Simulation summary

Mg3Zn8SnTe12 (space group P1) was studied in HSEsol, where its net magnetization equals 0.0 μB per atom.